DFT results

SiSH2 (space group P4/mmm) by rev-vdW-DF2 -> volume 12.4 Å³/atom